First-principles data

VIrSi (F-43m, cubic); r2SCAN (remark: doubtful); m_h* (harmonic average over directions) 0.854 mₑ
Hf2Ru3Sn (P-3m1, trigonal); r2SCAN; m_h* (harmonic average over directions) 0.193 mₑ
MgCdZnSe3 (P63mc); PBEsol; m_h* (harmonic average over directions) 0.314 mₑ; G_VRH 17.37 GPa; isotropic Young's modulus in the Voigt–Reuss–Hill (VRH) scheme 46.99 GPa; elastic stiffness coefficient c11 76.75 GPa; elastic stiffness coefficient c12 43.07 GPa
KNa7Se4 (P-43m); PBEsol (remark: doubtful); m_h* (harmonic average over directions) 0.914 mₑ
HgZn3SeTe3 (P3m1, trigonal); r2SCAN (remark: doubtful: the gap is so narrow that the bands may be inverted); m_h* (harmonic average over directions) 0.168 mₑ
Cd3Zn2STe4 (Cm, monoclinic); PBEsol+D3(BJ); m_h* (harmonic average over directions) 0.156 mₑ
KAlC2O6 (R-3); vdW-DF2 (remark: doubtful); m_h* (harmonic average over directions) 4.535 mₑ
LaBiAl2O6 (Imm2, orthorhombic); AM05; m_h* (harmonic average over directions) 1.393 mₑ
ZnGeN2 (I-42d, tetragonal); r2SCAN; m_h* (harmonic average over directions) 0.447 mₑ
CaMgC4 (Cmmm, orthorhombic); SCAN; m_h* (harmonic average over directions) 1.398 mₑ
ZnSiO3 (C2/m, monoclinic); r2SCAN (remark: doubtful); m_h* (harmonic average over directions) 1.255 mₑ
Rb2AuF (Cmcm, orthorhombic); r2SCAN+SOC; m_h* (harmonic average over directions) 0.772 mₑ
MgPb2ZnTe4 (R3m); PBEsol; m_h* (harmonic average over directions) 0.532 mₑ
MgAg2SnSSe3 (Cm, monoclinic); HLE17 (remark: doubtful); m_h* (harmonic average over directions) 0.498 mₑ
Li2LaBiSe2S2 (P2/m, monoclinic); r2SCAN; m_h* (harmonic average over directions) 0.379 mₑ; max. Γ phonon freq. (computed cell) 268.7 cm⁻¹
KGeAs (P63mc, hexagonal); TASK; m_h* (harmonic average over directions) 0.572 mₑ